Calculations on a vacuum-separated ZrO2 (110) slab containing 6 cation planes and constructed from the tetragonal structure (space group P42/nmc) (planes indexed in a 3.6 × 3.6 × 5.2 Å lattice, strained by -3% along both in-plane axes, bare surfaces) with r2SCAN on r2SCAN+rVV10 geometries (remark: not checked against measurements; it may have no barrier to the lower form; only metastable) yield a surface energy (mean of both faces, relative to the equally strained crystal) of 1.64 J/m², an energy relative to the bulk monoclinic (P21/c) phase without strain of 612.0 meV per cation and a magnitude of the difference between its faces' vacuum levels of 0.00 eV.
Calculations on a slab model of the orthorhombic Pca21 HfO2 (001) surface (free-standing, 2 cation layers) (polar along c, each face carrying 2 H2O per 26 Å² cell, with 1 H⁺ fewer on the positive face and 1 more on the negative face) with one-shot HSE06 on r2SCAN+rVV10 orbitals and geometries (remark: not checked against measurements) yield a surface energy (mean of both faces, relative to the crystal and free H2O at 0 K) of -0.09 J/m², an energy relative to the bulk monoclinic (P21/c) phase and free H2O at 0 K of -5.0 meV per cation and an energy of the crystal that it was cut from relative to the bulk monoclinic (P21/c) phase of 71.9 meV per cation.
With r2SCAN on r2SCAN+rVV10 geometries, we obtain for a (210)-cut slab of B1-MgO (Fm-3m) with 14 cationic layers and vacuum on both sides (nothing adsorbed on either face) (remark: not checked against measurements) a surface energy (mean of both faces) of 1.87 J/m², an energy relative to the bulk rock salt (Fm-3m) phase of 326.1 meV per cation and a magnitude of the difference between its faces' vacuum levels of 0.00 eV.
Calculations on a freestanding (100) film of orthorhombic TiO2 (brookite, space group Pbca) with a thickness of 5 cation layers (indexed with a = 9.2 Å, b = 5.4 Å, c = 5.1 Å, no adsorbates) with one-shot HSE06 on r2SCAN+rVV10 orbitals and geometries (remark: not checked against measurements) yield a surface energy (mean of both faces) of 1.01 J/m².